First-principles data

Within LAK on r2SCAN geometries, As-substituted ZnO (P63mc, Zn-site dopant fraction 2.78%, dopant concentration 1.2×10²¹ cm⁻³) (neutral dopant array, unrelaxed cell (undoped r2SCAN lattice), site symmetry m, SOC off) (remark: the same calculation in HSE06 missed its lab check; another form is close in energy, and other methods may prefer it) is found to have a computed change in the band gap on doping (between the host-like band edges) of 0.261 eV.
Within LAK on r2SCAN geometries, ZnO (P63mc) with V on 2.78% of the Zn sites (1.2×10²¹ cm⁻³) (periodic array of neutral dopants, at the undoped r2SCAN lattice, no spin-orbit coupling) (remark: the same calculation in HSE06 missed its lab check) is found to have a computed change in the band gap on doping (between the host-like band edges) of 0.044 eV.
Within TASK on r2SCAN+rVV10 geometries, As-doped HfS2 (P3̅m1), 1.04% As_S, 3.1×10²⁰ cm⁻³ (bulk layered material, ordered neutral dopants, lattice constants fixed at pristine r2SCAN+rVV10 values, SOC neglected) (remark: not checked against measurements; other states lie between the host-like edges) is found to have a computed change in the band gap on doping (between the host-like band edges) of -0.016 eV.
Within TASK on r2SCAN geometries, wurtzite CdSe (P63mc) with an I-for-Se substitution level of 1.39%, 2.4×10²⁰ per cm³ (non-SOC calculation, ordered array of charge-neutral dopants, undoped r2SCAN+rVV10 cell parameters) (remark: the same calculation in HSE06 missed its lab check) is found to have a computed change in the band gap on doping (between the host-like band edges) of -0.010 eV.